Calculated properties

Calculations on scandium and niobium co-doped tetragonal-phase ZrO₂ (P42/nmc), at 6.25% and 6.25% of cation sites, respectively (zero stress, one Zr₂₈Sc₂Nb₂O₆₄ special quasirandom structure (SQS)) with HSE06 on r2SCAN+rVV10 geometries (remark: the same calculation in r2SCAN+rVV10 missed its lab check) yield an energy referenced to the polar Pca21 structure of 30.2 meV per formula unit. Calculations on Hf₀.₅Zr₀.₅O₂:Gd,Si (P21/c monoclinic), Gd on 12.5% and Si on 6.25% of cation sites, compensating vacancies on 3.12% of O sites (zero stress, one Hf₁₃Zr₁₃Gd₄Si₂O₆₂ special quasirandom structure (SQS)) with PBEsol (remark: not checked against measurements; a more distorted form of the stress-free polar phase is lower) yield an energy referenced to the polar Pca21 structure of -17.8 meV per formula unit.